First-principles data

LDA run on BeK2GeTe4 (I-4), biaxially strained by +3% in the (001) plane finished: volume per atom = 32 Å3/atom